Simulation summary

Q: What does ωB97M-V/SMD//B3LYP-D4 give for the first transition structure for solution-phase (water) oxidation of the Si–Ge linkage of SiH2(GeH3)–GeH3, a cluster model of SiGe, by HO2⁻ (2 further explicit waters, etchant at 1 mol/L, multistep oxidation; at this point: Si-O forms)?
A: The WBI(Si–Ge_leaving) is 0.98, the central Si atomic charge (IAO) is 0.37 e, the leaving-germanium IAO charge is 0.21 e and the Wiberg index of the developing Si···O bond is 0.16.

Q: What does ωB97M-V/SMD//B3LYP-D4 give for the second transition state for hydrolysis of the Si–Ge bond in the SiGe cluster model SiH2(GeH3)-GeH3 in water (6 further explicit waters, in pure water, associative path; at this point: Si-Ge breaks)?
A: The WBI(Si–Ge_leaving) is 0.28, the central Si atomic charge (IAO) is 0.77 e and the leaving-germanium IAO charge is -0.32 e.

Task: estimate the ωB97M-V/SMD//B3LYP-D4 result for the second transition state (TS2) in the mechanism by which HF cleaves the Si–Ge bond of SiH2(GeH3)-GeH3 (a cluster representing SiGe) in water (2 further explicit waters, etchant at 1 mol/L, associative path; at this point: Si-Ge breaks and H transfer).
Answer: WBI(Si–Ge_leaving) 0.49, central Si atomic charge (IAO) 0.76 e and leaving-germanium IAO charge -0.20 e

Q: What does ωB97M-V/SMD//B3LYP-D4 give for the transition state in the aqueous oxidation of the Si-Ge bond of Si(GeH3)3-GeH3 (a cluster model of SiGe) by H2O2 with HF (3 further explicit waters, etchant at 1 mol/L, its parts already together, one-step oxidation; at this point: Si-O forms, Ge-O forms, Si-Ge breaks, O-O breaks and 4 H transfers)?
A: The WBI(Si–Ge_leaving) is 0.74, the central Si atomic charge (IAO) is 0.37 e, the leaving-germanium IAO charge is 0.22 e and the Wiberg index of the developing Si···O bond is 0.43.

Task: estimate the ωB97M-V/SMD//B3LYP-D4 result for the first intermediate in the aqueous cleavage of the Si-Ge bond of SiH(GeH3)(OH)-GeH3 (a cluster model of SiGe) by F⁻ with NH4⁺ (3 further explicit waters, etchant at 1 mol/L, its parts already together, associative path; at this point: adduct).
Answer: WBI(Si–Ge_leaving) 0.94, central Si atomic charge (IAO) 0.85 e, leaving-germanium IAO charge 0.16 e and Wiberg bond order (WBO) of the new silicon–fluorine bond 0.34

Q: What does ωB97M-V/SMD//B3LYP-D4 give for the first transition state in the aqueous oxidation of the Si-Ge bond of Si(OH)-Ge at a corner of a ten-atom cage cut from silicon and capped with H, as on a (111) face, with Si elsewhere (a cluster model of SiGe) by HO2⁻ (3 further explicit waters, etchant at 1 mol/L, multistep oxidation; at this point: Si-O forms)?
A: The WBI(Si–Ge_leaving) is 0.88, the central Si atomic charge (IAO) is 0.63 e, the leaving-germanium IAO charge is 0.01 e and the Wiberg index of the developing Si···O bond is 0.11.

Q: What does ωB97M-V/SMD//B3LYP-D4 give for the second TS of NH3-promoted hydrolytic Si–Ge bond scission in aqueous SiH(OH)2-GeH3 (a molecular model of SiGe) (3 further explicit waters, etchant at 1 mol/L, associative path; at this point: Si-Ge breaks)?
A: The WBI(Si–Ge_leaving) is 0.36, the central Si atomic charge (IAO) is 1.55 e and the leaving-germanium IAO charge is -0.28 e.

Task: estimate the ωB97M-V/SMD//B3LYP-D4 result for the first transition state in the aqueous oxidation of the Si-Ge bond of SiH2(GeH3)-GeH3 (a cluster model of SiGe) by H2O2 (6 further explicit waters, etchant at 1 mol/L, multistep oxidation; at this point: Si-O forms and H transfer).
Answer: WBI(Si–Ge_leaving) 0.95, central Si atomic charge (IAO) 0.50 e, leaving-germanium IAO charge 0.18 e and Wiberg index of the developing Si···O bond 0.28